Computed values

WC run on AlInCu₂O₄ [P-3m1] finished: calculated widest gap near the Fermi level = 0.698 eV, calculated gap between filled and empty levels = 0.698 eV